| compound | space group | system | method | result |
|---|---|---|---|---|
| Sn$_2$SbTaO$_6$ | Pmm2, orthorhombic | - | DFT (r2SCAN) | average DOS within approximately ±0.2 eV of the Fermi level 0.229 states/eV per atom |
| Si$_4$GeCSn$_2$ | Cm, monoclinic | +1.5% biaxial strain in the (001) plane | TPSS | average DOS within approximately ±0.2 eV of the Fermi level 0.115 states/eV per atom; strain energy 4.255 meV per atom; average in-plane stress (tensile positive) 2.127 GPa |
| NbMo$_2$ | Fmmm, orthorhombic | - | LDA (VWN) | average DOS within approximately ±0.2 eV of the Fermi level 0.555 states/eV per atom; ⟨v$_F$⟩ 7.584 10⁵ m/s |
| epsilon-Ag$_3$Sn | Pmmn, orthorhombic | -0.8% uniaxial strain along [001] | DFT (PBE) | average DOS within approximately ±0.2 eV of the Fermi level 0.282 states/eV per atom; strain energy 0.094 meV per atom; longitudinal stress in uniaxial tension (+) or compression (−) -0.408 GPa |
| Hf$_2$ZrAl | Pmm2, orthorhombic | -0.8% biaxial strain in the (010) plane | DFT (PBE) | average DOS within approximately ±0.2 eV of the Fermi level 0.872 states/eV per atom; ⟨v$_F$⟩ 2.637 10⁵ m/s; strain energy 1.440 meV per atom; average in-plane stress (tensile positive) -1.386 GPa |
| rocksalt tantalum monocarbide | Fm$\bar{3}$m, cubic | - | optB88-vdW | average DOS within approximately ±0.2 eV of the Fermi level 0.327 states/eV per atom; ⟨v$_F$⟩ 9.288 10⁵ m/s |
| NaTa2S4 | - | sheet | DFT (PBEsol) | average DOS within approximately ±0.2 eV of the Fermi level 0.350 states/eV per atom |
| Re$_2$Pb | I4/mmm, tetragonal | - | RPBE | average DOS within approximately ±0.2 eV of the Fermi level 0.687 states/eV per atom; ⟨v$_F$⟩ 4.555 10⁵ m/s |